Calculated properties

gaseous ZrO2, name: zirconium dioxide
functional: PBE0-D3(BJ)//ωB97X-D3(BJ)
EA_adiab: 1.62 eV

gaseous AsMe(SiMe3), name: methyl(trimethylsilyl)arsenic
functional: ωB97M-V//ωB97X-D3(BJ)
remark: not checked against measurements
EA_adiab: 1.27 eV

gaseous Cr(CO)5, name: pentacarbonylchromium
functional: PBE0-D3(BJ)//ωB97X-D3(BJ)
EA_adiab: 2.22 eV

gaseous SnMe3(SMe), name: (methanethiolato)trimethyltin
functional: CCSD(T)//ωB97X-D3(BJ)
remark: not checked against measurements; the ion is at best metastable
EA_adiab: -0.12 eV
VDE of the anion: 1.30 eV

gaseous MgCp(NEt2), name: (cyclopentadienyl)(diethylamido)magnesium
functional: PBE0-D3(BJ)//ωB97X-D3(BJ)
remark: not checked against measurements; the ion is at best metastable
EA_adiab: -0.04 eV
VDE of the anion: 0.84 eV

gaseous Sn(OH)(iPr-amd), name: (N,N'-diisopropylacetamidinato)(hydroxo)tin
functional: r2SCAN-D4//ωB97X-D3(BJ)
remark: not checked against measurements; the ion is at best metastable; a dipole-bound anion wouldn't show in this basis
EA_adiab: 0.06 eV

gaseous MoCp(CO)2, name: dicarbonyl(cyclopentadienyl)molybdenum
functional: PBE0-D3(BJ)//ωB97X-D3(BJ)
EA_adiab: 1.58 eV

gaseous WF(NH2), name: amidofluorotungsten
functional: r2SCAN-D4//ωB97X-D3(BJ)
remark: not checked against measurements; a ground state's spin is unsure; this method's vertical and adiabatic electronic energies are in an impossible order, so at least one is poor
EA_adiab: 0.88 eV

gaseous NbCl3(NHtBu), name: (tert-butylamido)trichloroniobium
functional: ωB97M-V//ωB97X-D3(BJ)
remark: not checked against measurements
EA_adiab: 1.83 eV

gaseous SiF3(hmds), name: (bis(trimethylsilyl)amino)trifluorosilane
functional: B2GP-PLYP-D3(BJ)//ωB97X-D3(BJ)
remark: not checked against measurements; the ion is at best metastable; a dipole-bound anion wouldn't show in this basis
EA_adiab: -0.86 eV

gaseous AcOtBu, name: tert-butyl acetate
functional: CCSD(T)//ωB97X-D3(BJ)
remark: not checked against measurements; the ion is at best metastable
AEA (anion consists of loosely bound fragments): -0.21 eV
negative-ion vertical detachment energy (ion made up of loosely held fragments): 3.08 eV

gaseous ZrF3(PH3), name: trifluoro(phosphine)zirconium
functional: ωB97M-V//ωB97X-D3(BJ)
remark: not checked against measurements
AEA (anion consists of loosely bound fragments): 0.77 eV

gaseous Hf(NHMe)(NMe2)3, name: tris(dimethylamido)(methylamido)hafnium
functional: PBE0-D3(BJ)//ωB97X-D3(BJ)
remark: not checked against measurements; the ion is at best metastable
EA_adiab: -0.67 eV
VDE of the anion: 0.35 eV

gaseous NbO, name: niobium monoxide
functional: r2SCAN-D4//ωB97X-D3(BJ)
EA_adiab: 0.87 eV

gaseous BF(OH2), name: aquafluoroboron
functional: CCSD(T)//ωB97X-D3(BJ)
remark: not checked against measurements; the neutral has a lower form; this method's vertical and adiabatic electronic energies are in an impossible order, so at least one is poor
AEA (anion consists of loosely bound fragments): 2.24 eV

gaseous Ni(CO)3(NCMe), name: (acetonitrile)tricarbonylnickel
functional: r2SCAN-D4//ωB97X-D3(BJ)
remark: not checked against measurements; the double hybrid and the other functionals disagree; the ion may have a lower form
AEA (anion consists of loosely bound fragments): 1.10 eV